DFT results

the aqueous cleavage of the Si-Ge bond of Si(OSiH3)2(GeH3)-GeH3 (a cluster model of SiGe under its native oxide) by HF (3 added explicit waters, c(etchant) = 1 mol/L, along the associative path) was studied in ωB97M-V/SMD//B3LYP-D4 (remark: this method missed its lab check; ωB97M-V's barriers for Ge and SiGe are far above those from measured etch rates), where its gas-phase electronic part of the Gibbs energy barrier at 25 °C equals 74.8 kJ/mol, its continuum solvation part of the Gibbs energy barrier at 25 °C equals -73.0 kJ/mol, its zero-point part of the Gibbs energy barrier at 25 °C equals 5.5 kJ/mol, its thermal enthalpy part of the Gibbs energy barrier at 25 °C equals -1.8 kJ/mol and its entropic (-TΔS) part of the Gibbs energy barrier at 25 °C equals 59.7 kJ/mol. 2,2,6,6-tetramethyl-3,5-heptanedione (enol) adsorbed on Ru(0001), with a quarter layer of O in hcp hollows (2×2) (coverage 0.57 per nm², intact) was studied in r2SCAN+rVV10, where its deformation energy of the surface equals 0.08 eV, its deformation energy of the adsorbate equals 0.14 eV, its interaction energy of the deformed adsorbate and surface equals -1.60 eV and its nonlocal dispersion term of the adsorption energy equals -0.94 eV. A C atom (in C6H18HfN3; bonded to 3 H and N; C-N 1.45 Å) of the adsorbed product of the step Hf(NMe2)4 → Hf(NMe2)3* + NMe2* on pristine iridium (111) substrate (adsorbate coverage of 0.98 per nm²) was studied in RPBE ΔSCF on r2SCAN+rVV10 geometries (remark: not checked against measurements; the product may have lower forms; the hole is probably overscreened in this small cell), where its core-level C 1s binding-energy shift (relative to C bonded to 3 H and N in gaseous Hf(NMe2)4, after adding the adsorbate-free surface's work function) equals 0.08 eV. Within DD-RSH-CAM, Na on Al's site in YAl3N4 (space group Cm) (an ordered alloy, on the 2a site with 4 N neighbours at a mean 1.95 Å) is found to have a transition level above valence band (0/-1) of 1.54 eV, a transition level below conduction band (0/-1) of 2.73 eV, a transition level above valence band (-1/-2) of 1.87 eV and a transition level below conduction band (-1/-2) of 2.40 eV. Within r2SCAN ΔSCF on r2SCAN+rVV10 geometries, an N atom (bonded to 2 H and C, and to Hf of the surface; donating an H bond to O) of intact adsorbed BuNH2 on hydroxylated ($\bar{1}$11) face of monoclinic-phase HfO$_{2}$ bearing 2.3 terminal and 2.3 bridging OH groups per square nanometer (adsorbate coverage of 0.76 per nm²) (remark: not checked against measurements) is found to have a core-level N 1s binding-energy shift (relative to N bonded to 2 H and C in gaseous BuNH2) of -0.20 eV, an initial-state part of the N 1s shift (relative to N bonded to 2 H and C in gaseous BuNH2) of 1.49 eV and a final-state (screening) part of the N 1s shift (relative to N bonded to 2 H and C in gaseous BuNH2) of -1.69 eV. Within transition-state theory on rev-vdW-DF2//r2SCAN+rVV10, the etch step (*O)3SiH + HF(g) + H2O(g) → (*O)2SiHF + *OH + H2O(g) (HF breaking the Si-O back bond, with H2O as the proton's relay) on α-cristobalite SiO2(101) with 4.9 single silanols per nm² (1.63 nm² cell) (remark: r2SCAN+rVV10 missed its lab check on barriers; the products lie above the transition state) is found to have a log10 of the rate constant of crossing the barrier in s⁻¹ (from the adsorbed state, 25 °C) of -6.6, a log10 of the rate constant of crossing the barrier in s⁻¹ (from the adsorbed state, 250 °C) of 1.1 and a log10 of the rate constant of crossing the barrier in s⁻¹ (from the adsorbed state, 600 °C) of 5.2. Within ωB97M-V/C-PCM//B3LYP-D4, the aqueous cleavage of the Si-Si bond of Si(OH)-Si under the dimer of a nine-atom cage cut from Si(100) and capped with H (a cluster model of silicon) by F⁻ (3 added explicit waters, c(etchant) = 1 mol/L, along the associative path) (remark: this method missed its lab check) is found to have a Gibbs energy of the product complex relative to the separated reactants (25 °C) of -58.5 kJ/mol. Within HSE06 on r2SCAN geometries, an O atom (bonded to 1 In and 2 Ga; 3.65 Å from the defect) at an O vacancy holding one H (charge +1; as H on metal; the missing O was bonded to 1 In, 2 Ga and 1 Zn; nearest metals Ga at 1.9 Å, Zn at 2.1 Å, In at 2.3 Å, Ga at 2.5 Å and Ga at 2.9 Å) in am-InGaZnO$_{4}$ (remark: such values missed their lab check; a learned potential made the glass) is found to have a quadrupole coupling C_Q of ¹⁷O of 5.14 MHz. Within HSE06 on r2SCAN geometries, an In atom (bonded to 5 O at 2.08 to 2.16 Å) in non-crystalline In–Ga–Zn oxide with [In]:[Ga]:[Zn] = 2:1:2 (melt-quench model no. 2, without defects) (remark: such values missed their lab check, which had only other elements; a learned potential made the glass) is found to have a quadrupole coupling C_Q of ¹¹⁵In of 109 MHz. Within ωB97M-V//r2SCAN+rVV10, the etch step (*Si)2(*SiH)GeH + HCl(g) → (*Si)(*SiH)GeHCl + *SiH (HCl breaking the Ge-Si back bond; Ge in place of the reacting Si atom) on Si(100)-(2×1) passivated with one H per dimer atom (two per dimer) (cell area 1.18 nm²) (remark: not checked against measurements) is found to have a reaction energy (from the separated reactants to the product) of 0.09 eV. the reaction Zn(C2H5)* + H* → Zn* + C2H6* on Cu(111) was studied in optB88-vdW//rev-vdW-DF2 (remark: the same calculation in rev-vdW-DF2 missed its lab check), where its activation barrier from the separately adsorbed reactants equals 1.48 eV. The band of the antisymmetric Si-N stretch of NH bonded to two Si (mixed with the bend of NH bonded to two Si; motion of the slab's own bonds; 9 modes per cell) on β-Si3N4(0001) with 6.0 F and 6.0 NH per nm² (simulation cell of 1.5 nm²) was studied in GGA-PBEsol, where its mean length of the stretching bonds equals 1.702 Å. Within PBEsol on HSE06 geometries, Zr-site Sn (Sn$_{Zr}$) in baddeleyite (zirconia) (q = +1, S = 1/2, approximately C1 symmetry) is found to have a net spin on all the O atoms of 1.05 electrons, a net spin on all the Sn atoms of -0.01 electrons and a net spin on all the Zr atoms of -0.05 electrons. the gas-phase ligand exchange TaF5 + SiCl4 → TaClF4 + SiCl3F was studied in ωB97M-V//ωB97X-D3(BJ), where its Eckart tunneling factor at the highest transition state (100 °C) equals 1, its Eckart tunneling factor at the highest transition state (200 °C) equals 1, its Eckart tunneling factor at the highest transition state (300 °C) equals 1 and its Eckart tunneling factor at the highest transition state (400 °C) equals 1. the gas-phase dissociative electron attachment e⁻ + BH2Me → BHMe + H⁻ was studied in r2SCAN-D4//ωB97X-D3(BJ) (remark: not checked against measurements), where its thermochemical threshold energy at 0 K equals 3.54 eV. Interstitial H (charge -1; with two electrons trapped on metals) in non-crystalline In–Ga–Zn oxide with [In]:[Ga]:[Zn] = 10:1:1 was studied in r²SCAN (remark: not checked against measurements; a learned potential made the glass; without the cell's charged background, about 0.2 eV higher per unit of positive charge; with the core hole its sign may differ; most sites may ionize in a larger cell; some sites aren't minima in HSE06; most sites include a lasting rearrangement of the glass; most sites are probably less stable than at charge +1), where its initial-state O 1s binding-energy shift (averaged over the O other than a hydroxyl's within 4 Å of the defect, relative to the same atoms without it, mean over 17 sites) equals -0.02 eV, its initial-state O 1s binding-energy shift (averaged over the O other than a hydroxyl's within 4 Å of the defect, relative to the same atoms without it, lowest of 17 sites) equals -0.18 eV and its initial-state O 1s binding-energy shift (averaged over the O other than a hydroxyl's within 4 Å of the defect, relative to the same atoms without it, highest of 17 sites) equals 0.19 eV. monoclinic HfO$_{2}$ (P21/c) alloyed with Zr at 25% of the metal sites (stress-free, Hf$_{24}$Zr$_{8}$O$_{64}$ SQS supercell, one configuration) was studied in LDA, where its mean static permittivity (at fixed strain) equals 18.0, its lowest principal static permittivity (at fixed strain) equals 14.6, its middle principal static permittivity (at fixed strain) equals 18.6 and its highest principal static permittivity (at fixed strain) equals 20.6. Within RPBE on rescaled rev-vdW-DF2 geometries, the Si_Ni defect at a site 4.0 Å under the (111) surface of ferromagnetically ordered Ni (remark: the same calculation in rev-vdW-DF2 missed its lab check on pure metals) is found to have a substitution energy (Si taken from solid Si, Ni returned to ferromagnetic solid Ni) of -1.46 eV. the second transition state in the aqueous cleavage of the Si-C bond of Si(OH)3-CH2SiH3 (a cluster model of SiC or SiCO) by HF2⁻ (4 further explicit waters, etchant at 1 mol/L, associative path; at this point: Si-C breaks and 3 H transfers) was studied in B3LYP-D4/C-PCM, where its Si-C distance (bond to the leaving group) equals 2.794 Å and its magnitude of the imaginary frequency equals 312 cm-1. Within r2SCAN ΔSCF on HSE06+D3(BJ) geometries, an O atom (bonded to 2 H at 0.96 to 1.01 Å and 1 Al at 1.91 Å; 0.9 Å into the amorphous Al2O3 from the interface) in a stack of amorphous Al2O3 on monolayer WSe2 (remark: atoms' shifts narrowly missed their lab check; one small model of the interface) is found to have a core-level O 1s binding-energy shift (relative to the mean line inside the amorphous Al2O3) of 2.14 eV. A single Zr self-diffusion hop by the vacancy mechanism in orthorhombic ZrSi$_{2}$ (zirconium disilicide) (space group Cmcm, No. 63) (jump distance 3.69 Å, fractional displacement (-1, 0, 0)) was studied in r²SCAN (remark: not checked against measurements), where its energy barrier equals 5.24 eV. Within r2SCAN with half a core hole, an O atom (neighbours Ga at 1.86 Å (which has 4 O), In at 2.10 Å (5 O), In at 2.27 Å (6 O); 2.73 Å from the defect) at an O vacancy (charge +2; the missing O was bonded to 1 In, 1 Ga and 2 Zn; nearest metals Zn at 2.0 Å, Zn at 2.3 Å, In at 2.6 Å, Ga at 2.9 Å and Ga at 3.2 Å) in non-crystalline In–Ga–Zn oxide with [In]:[Ga]:[Zn] = 5:1:3 (spectral broadening 1 eV, measured ZnO peak used as the energy calibration standard) (remark: not checked against measurements; a learned potential made the glass; includes a lasting rearrangement of the glass) is found to have a peak cross-section of the O K-edge absorption (1st of 4 peaks) of 1.21 Mb, a peak cross-section of the O K-edge absorption (2nd of 4 peaks) of 0.99 Mb, a peak cross-section of the O K-edge absorption (3rd of 4 peaks) of 0.86 Mb and a peak cross-section of the O K-edge absorption (4th of 4 peaks) of 0.45 Mb. the bcc molybdenum (110) junction containing 7.1 carbon atoms per square nanometre at the interface (listed in order from bottom to top, close-packed rows aligned in plane) was studied in LAK + Landauer transport (remark: the same calculation in r2SCAN missed its lab check on sharp joins of pure metals; an idealized interface), where its specific resistance equals 0.886 fΩ m², its mean electron reflection probability equals 49.7 % and its Landauer conductance per area equals 0.5614 ×10¹⁵ S/m². Within GGA-PBEsol, wurtzite AlN with Sc on 41.7% of the cation sites, with the dopants filling whole columns along c (stress-free, Al28Sc20N48 cell) is found to have a lattice constant a of 3.317 Å and a lattice constant c of 4.924 Å. the gas-phase dissociative electron attachment e⁻ + Ni(MeCp)(OH) → Ni(OH)⁻ + MeCp was studied in B2GP-PLYP-D3(BJ)//ωB97X-D3(BJ) (remark: not checked against measurements; a ground state's spin is unsure), where its thermochemical threshold energy at 0 K equals 2.61 eV. the gas-phase dissociation Hf(NMe2)2(OEt) → Hf(NMe2)2 + OEt was studied in PBE0-D3(BJ)//ωB97X-D3(BJ) (remark: not checked against measurements; a structure keeps a stray imaginary mode), where its bond dissociation energy at 0 K equals 4.88 eV. the reaction AlH(CH3)2Cl* + Ti(CH3)Cl2* → Ti(CH3)2Cl2* + AlH(CH3)Cl* on Al-terminated γ-TiAl(110) was studied in harmonic transition-state theory on r2SCAN+rVV10//rev-vdW-DF2 (remark: the same calculation in rev-vdW-DF2 missed its lab check on barriers; a bond is so stretched that an adsorbate may be little more than its pieces; the energy of spin polarization is rev-vdW-DF2's; close to its periodic image, so may depend on the cell's size; a lower path, on which other bonds change too, may exist; the barrier may be far too high, as the path may not begin at the reactant's lowest pose; only an estimate, as no saddle converged; the slab's lower magnetic state isn't used), where its log10 of the forward rate constant in s⁻¹ (200 °C, per site at unit coverages) equals 3.5, its log10 of the forward rate constant in s⁻¹ (300 °C, per site at unit coverages) equals 5.2 and its log10 of the forward rate constant in s⁻¹ (400 °C, per site at unit coverages) equals 6.3. Within r²SCAN, the Σ5 (001) twist grain boundary in rock-salt ZrN is found to have a radius of the largest interstitial hole, to the nearest nucleus of 2.46 Å. B-doped layered hexagonal Al$_{0.67}$Sc$_{0.33}$N (8.33% of cation sites, layers held flat) (lattice-matched in plane to wurtzite (0001), biaxially strained by +3%, one SQS supercell (Al$_{28}$Sc$_{16}$B$_{4}$N$_{48}$)) was studied in LDA (remark: not checked against measurements), where its lattice constant a equals 3.326 Å and its lattice constant c equals 4.362 Å. Within ωB97M-V//ωB97X-D3(BJ), the gas-phase silylation ScBr3 + Si2H6 → Sc(SiH3)Br2 + SiH3Br (remark: not checked against measurements; the saddle lies below the separated products) is found to have an activation enthalpy at 298 K (from separated reactants, singlet path) of 95.2 kJ/mol. Ru(acac)(CO)2 adsorbed on Ru/Si-terminated CsCl-type RuSi(110) (acac: acetylacetonate) was studied in rev-vdW-DF2 (remark: this method missed its lab check), where its formation energy (against Ru(s), CH4(g), H2O(g) and H2(g)) equals 7.22 eV. Within DD-RSH-CAM, Y on Nb's site in ferroelectric LiNbO3 (space group R3c) (remark: a further charge may be stable) is found to have a highest stable charge of 4 e and a lowest stable charge of -2 e.